r2SCAN molecular dynamics gives one impact of a neutral 5 eV H atom on structurally rearranged model of a-Si$_{3}$N$_{4}$ with F and NH species (normal incidence, aim point 0.1 Å from the highest-lying Si, line–atom distances 0.69 Å (F, 0.6 Å above top) and 0.10 Å (Si, 0.8 Å below top), 0 K slab, depth = distance below the highest host atom, negative when above) (remark: the total energy wasn't well conserved; one trajectory, not a mean; a learned potential made the glass) a gain in potential energy (at 54.1 fs) of 1.04 eV and a gain in potential energy (at 94.8 fs) of 0.79 eV.